MgHgTe2 (P3m1), (11-20) surface, 9.2 Å film by HSE -> calculated direct band gap 2.135 eV